bare hexagonal La2O3(0001), reaction LaCl3* + NH3(g) → LaCl3(NH3)* at a top La atom (originally bonded to 6 O), 1.20 nm² cell; HSE06-D3(BJ)//r2SCAN+rVV10 (remark: not checked against measurements; a state may be metastable; the last uptake includes an O atom's return to its site); reaction energy of the ligand's uptake -0.44 eV
SiO2 on Si3N4, N atom (bonded to 3 Si at 1.72 to 1.74 Å; 2.5 Å from the defect's centre; 3.2 Å into the amorphous Si3N4 from the interface) at an N dangling bond (backed by two Si) with Se in place of the N (charge 0; 5.6 Å into the amorphous Si3N4 from the interface) in a stack; HSE06 ΔSCF (remark: atoms' shifts narrowly missed their lab check; one small model of the interface); core-level N 1s binding-energy shift (relative to the same atom without the defect) -0.50 eV
amorphous In-Zn oxide (In:Zn = 1:1), Zn atom (bonded to 4 O at 1.87 to 2.11 Å), defect-free, quenched sample 7; r2SCAN (remark: such values missed their lab check; a learned potential made the glass); quadrupole coupling C_Q of ⁶⁷Zn 36.0 MHz; field-gradient asymmetry η 0.63
HfZrO4 [Pc], Ga on Hf's site next to N on O's site, polar orthorhombic phase, Hf and Zr in alternate (001) planes, charge +1, spin 1/2, on the O site with 2 Hf and 1 Zr at a mean 2.11 Å, about C1 symmetry, nucleus: N with 1 O at 1.38 Å, 1 Ga at 1.92 Å and 1 Zr at 2.40 Å, part of the defect and with the most spin; HSE06; net p spin on the atom (in its PAW sphere) 0.540 electrons
H elimination from adsorbed Pt(CH2CHCH2)2 to adsorbed Pt(CH2CHCH2)(CH2CHCH) on Si-terminated PtSi(011) (lattice axes b < a < c) carrying 15.8 preadsorbed Si/nm², A = 1.58 nm²; harmonic transition-state theory on optB88-vdW//rev-vdW-DF2 (remark: the same calculation in rev-vdW-DF2 missed its lab check on clean surfaces' barriers; the surface itself rearranges; the layer rearranges into a higher form than its reference, and a lower one may exist; the search may have missed a lower arrangement of the layer; may be too fast, as any rise to the separated fragments isn't counted); log10 of the forward rate constant in s⁻¹ (200 °C) -0.2; log10 of the forward rate constant in s⁻¹ (300 °C) 2.1; log10 of the forward rate constant in s⁻¹ (400 °C) 3.7; log10 of the reaction probability per collision from the gas (300 °C) 0.0
CuAu-ordered GaAlAs2 [P-4m2], Ba on Al's site, an ordered alloy; DD-RSH-CAM; distance from the Ba atom to its nearest neighbour, As (charge +1) 2.88 Å; displacement of the Ba atom from the lattice site (charge +1) 1.10 Å; distance from the Ba atom to its nearest neighbour, As (charge 0) 2.93 Å; displacement of the Ba atom from the lattice site (charge 0) 0.92 Å; distance from the Ba atom to its nearest neighbour, As (charge -1) 2.99 Å; displacement of the Ba atom from the lattice site (charge -1) 0.80 Å
pristine AlN(10-10), ordered monolayer of the alcohol C8H18O (R-OH → RO* + H*, R = octyl, H* on a surface anion), 4.32 molecules/nm², 2 per cell; rev-vdW-DF2 (remark: this kind of calculation missed its lab check); monolayer thickness (from the uncoated surface's top atom to the molecules', not counting H) 9.0 Å
gas-phase abstraction Cu(P(CH3)3)(acac) + Cl → Cu(CH3C(O)CHC(CH2)O)(P(CH3)3) + HCl, acac: acetylacetonate; PW6B95-D3(BJ)//ωB97X-D3(BJ) (remark: the same calculation in ωB97M-V missed its lab check on transition metals' reaction enthalpies); reaction enthalpy at 298 K -40.5 kJ/mol
the aqueous oxidation of the Si-H bond of SiH2(GeH3)-H (a cluster model of SiGe) by H2O2 with F⁻, 3 further explicit waters, etchant at 1 mol/L, its parts already together, multistep oxidation; ωB97M-V/C-PCM//B3LYP-D4 (remark: this method missed its lab check; the change with temperature is unreliable); log10 of the Eyring rate per bond in s⁻¹ (80 °C, 1 mol/L of preassociated etchant) -6.5
one Si atom replacing C in the vicinity of the SiO2/4H-SiC(11-20) interface, 4H-SiC side of interface 1, depth 2.0 Å, site with 4 Si neighbors; HSE06 (remark: one site in one model; this method missed its lab check); isotropic C-13 hyperfine coupling of the atom with the most spin (charge state -1) 54.8 MHz
surface reaction CH2C* → CHC* + H* over θ-CuAl2(101) (Al/Cu termination); harmonic transition-state theory on RPBE//rev-vdW-DF2; log10 of the backward rate constant in s⁻¹ (300 °C, per site at unit coverages) 6.6
diarsenic triselenide [#12], Be-for-As substitution, Wyckoff letter i, multiplicity 4, bonded to 6 Se, mean bond length 2.68 Å; r2SCAN+rVV10 with HSE06 band edges (remark: a charge may not be stable; this method missed its lab check); transition level above valence band (+1/-1) 0.04 eV; transition level below conduction band (+1/-1) 1.02 eV